First-principles data

1. Ti₄S₆SeTe (P3m1, no. 156): DFT-HSE06 electronic density of states near the Fermi level (within about 0.4 eV) 0.207 states/eV per atom